(-111) surface of monoclinic HfO<sub>2</sub>, hydroxylated with 2.3 terminal and 2.3 bridging OH per nm², reaction O-H* + AlBr3 → O-AlBr2* + HBr (first ligand exchange), simulation box cross-sectional area: 1.31 nm2 by r²SCAN+rVV10 (remark: not checked against measurements; other bonds change too; that state lies past the path's highest saddle) → binding energy of the reactant to the surface (negative if bound) -3.32 eV
two-layer HfSSe on HfS<sub>2</sub> heterostructure in the AbC AcB stacking, with S-Hf-Se sequence from the bottom in the top layer, bottom-up stacking notation, uppercase anions, strained into a commensurate 1×1 cell by rev-vdW-DF2 (remark: not checked against measurements) → valence band edge referenced to the upper vacuum level -5.833 eV, energy of the conduction band bottom with the top-side vacuum level set to zero -5.285 eV
β-Si<sub>3</sub>N<sub>4</sub>, (P<sub>Si</sub> + Mg<sub>Si</sub>) complex, charge +1, spin 1, about C1 symmetry, nucleus: Si with 4 N at 1.71 to 1.74 Å, 1.74 Å from the atom with the most spin by r²SCAN on HSE06 geometries → spin density integrated over the atom's Voronoi cell 0.002 electrons
amorphous Ga<sub>2</sub>O<sub>3</sub>, O atom (bonded to 2 Ga; 2.62 Å from the defect) at an O vacancy (charge +2; the missing O was bonded to 3 Ga; nearest metals Ga at 1.9 Å, Ga at 2.1 Å, Ga at 2.4 Å, Ga at 3.5 Å and Ga at 3.5 Å) by HSE06 on r²SCAN geometries (remark: such values missed their lab check; a learned potential made the glass) → ¹⁷O quadrupolar coupling constant C_Q 5.91 MHz
reaction Rh(MeCp)(chd)* → Rh(cyclo[CH2CHCHCHCHCH])(MeCp)* + H* on Rh(111) precovered with 10.2 H per nm², 1.57 nm² cell, chd: 1,3-cyclohexadiene by rev-vdW-DF2 (remark: this method missed its lab check on clean surfaces' barriers) → activation energy from the adsorbed reactant 0.75 eV, difference in gas-referenced transition-state energy between the covered and clean surfaces (covered − clean) 0.16 eV
initially bare In0.5Ga0.5As(110), after adsorbing 11.0 Cl per nm², reaction 1/2 Cl2(g) → Cl(surface), 1.46 nm² cell by rev-vdW-DF2//r²SCAN+rVV10 (remark: r2SCAN+rVV10 missed its lab check on metals; a rebuilt layer, which a real surface needn't reach; the alloy is an ordered stand-in) → mean ΔE<sub>rxn</sub> from zero up to this coverage -1.56 eV, mean ΔE<sub>rxn</sub> from 8.2 nm⁻² up to this coverage -1.27 eV
wurtzite Al<sub>0.67</sub>Sc<sub>0.33</sub>N(0001) film sandwiched between two W(110) electrodes under short-circuit boundary conditions, 8 cation planes thick, ordered alloy with zigzag chains of the rarer cation, bcc W strained to fit the film, abrupt single-domain model, with 1/3 N added for each outermost cation at its top interface by RPBE on r²SCAN+rVV10 geometries (remark: not checked against measurements; such voltages were far off in lab checks, mostly with the wrong sign) → V<sub>bi</sub> at D = 0 (top electron barrier minus bottom) 0.17 V
amorphous ternary oxide containing indium and zinc in a mole ratio of 1 to 5, O atom (neighbours Zn at 1.97 Å (which has 4 O), Zn at 1.98 Å (5 O), Zn at 2.07 Å (4 O), In at 2.16 Å (5 O); 2.86 Å from the defect) at an O vacancy (charge +2; the missing O was bonded to 2 In and 2 Zn; nearest metals In at 1.8 Å, Zn at 2.2 Å, Zn at 2.5 Å, In at 2.9 Å and Zn at 3.2 Å), 1 eV line broadening, absolute energy scale set by the measured peak of ZnO by r²SCAN with a full core hole (remark: such values missed their lab check; a learned potential made the glass) → oxygen K-edge XAS onset (0.25 Mb cross-section threshold) 530.27 eV, centre of gravity of the oxygen K-edge X-ray absorption spectrum over 528–548 eV 538.71 eV, E<sub>peak</sub> (O K-edge XAS, peak 1 of 5) 530.6 eV, O K-edge absorption peak energy (2nd of 5 peaks) 534.7 eV, E<sub>peak</sub> (O K-edge absorption, peak 3 of 5) 538.4 eV, energy of the 4th of 5 peaks in the oxygen K-edge X-ray absorption spectrum 542.3 eV
first intermediate in the cleavage of the Si–O bond of the SiO<sub>2</sub> cluster model Si(OSiH<sub>3</sub>)F<sub>2</sub>-OSiH<sub>3</sub> by H<sub>3</sub>PO<sub>4</sub> in aqueous solution, 4 further explicit waters, etchant at 1 mol/L, associative path; at this point: adduct by B3LYP-D4/C-PCM → silicon–oxygen separation along the bond to the leaving group 1.665 Å
amorphous In-Ga-Zn-O (In:Ga:Zn = 4:1:1), 13 O atoms (those within 4 Å of the defect) at an O vacancy (charge 0; the missing O was bonded to 4 In; nearest metals In at 1.9 Å, In at 2.2 Å, In at 2.3 Å, In at 2.7 Å and In at 3.9 Å) by DFT-r2SCAN (remark: not checked against measurements; a learned potential made the glass) → initial-state ⟨E<sub>B</sub>(defect) − E<sub>B</sub>(no defect)⟩ for the O 1s level of the same atoms 0.01 eV
TaN [P-6m2, #187], K<sub>Ta</sub>, chemical potentials bounded by the elemental phases or spontaneous vacancy formation, competing compounds not considered by RPBE on r²SCAN geometries (remark: not checked against measurements; a structure wasn't relaxed in its final electronic state) → heat of solution of bulk potassium at the Ta-rich limit 6.96 eV, heat of solution of bulk potassium at the N-rich limit 5.07 eV
TaCl<sub>5</sub> on CH<sub>3</sub>CH(CH<sub>2</sub>)CH<sub>3</sub>-covered, Al-terminated Al<sub>3</sub>Ta(110) (CH<sub>3</sub>CH(CH<sub>2</sub>)CH<sub>3</sub> coverage 3.6 nm⁻²), slab area 1.4 × 10⁻¹⁴ cm² per cell by rev-vdW-DF2 (remark: the layer rearranges into a higher form than its reference, and a lower one may exist) → net QTAIM charge on the adsorbate -1.81 e, ΔΦ (after minus before adsorption) 0.52 eV, top harmonic vibrational frequency of the adsorbed species 297 1/cm